DFT results

With hybrid DFT (HSE06), we obtain for O64PbZr31 (#111) a calculated band gap Eg of 4.25 eV.
Calculations on InNb8SSe6Ta8 (#99) with optB88-vdW yield a calculated band gap Eg of 0.00 eV.
Calculations on TlMgF3 (thallium magnesium fluoride) (#227) with hybrid DFT (HSE06) yield a calculated band gap Eg of 1.68 eV.
Calculations on Al4Be2Ga2O11 (#15) with DFT (r2SCAN) yield a calculated band gap Eg of 5.43 eV.
With hybrid DFT (HSE06), we obtain for Al7Mg4Na15O30Sn4 (#1) a calculated band gap Eg of 1.32 eV.
Calculations on Ge3Sr5 (#130) with DFT (r2SCAN) yield a calculated band gap Eg of 0.00 eV.
Calculations on AlLuTe3 (#58) with HSE06+D3 yield a calculated band gap Eg of 1.47 eV.
Calculations on Cs2Pd3S4 (#69) with DFT (PBEsol) yield a calculated band gap Eg of 1.30 eV.
With hybrid DFT (HSE06), we obtain for Ag2Ba5F5Li3Te5 (#81) a calculated band gap Eg of 3.05 eV.
Calculations on AlB4HN4O6Si2 (#2) with DFT (r2SCAN) yield a calculated band gap Eg of 4.25 eV.
Calculations on C9La4 (#220) with hybrid DFT (HSE06) yield a calculated band gap Eg of 1.10 eV.
Calculations on CsO5TaTi (#62) with DFT (r2SCAN) yield a calculated band gap Eg of 3.53 eV.